First-principles data

Formula & System & Method & Remark & Binding energy (positive if bound) relative to interstitial F 6.6 Å into the In0.5Ga0.5As (Fermi level at the VBM of In0.5Ga0.5As) [eV] & Binding energy (positive if bound) relative to interstitial F 6.6 Å into the In0.5Ga0.5As (Fermi level at mid-gap of In0.5Ga0.5As) [eV] & Binding energy (positive if bound) relative to interstitial F 6.6 Å into the In0.5Ga0.5As (Fermi level at the CBM of In0.5Ga0.5As) [eV] \\
\hline
near-interface V_As–F defect at Al2O3 on the cation-terminated In0.5Ga0.5As(001) surface & 2.0 Å into the In0.5Ga0.5As from interface 1, the upper cation-terminated (001) face of In0.5Ga0.5As against Al2O3 & r2SCAN & one site in one model; includes a wider rearrangement of the stack; not checked against measurements & 1.50 & 1.50 & 1.50 \\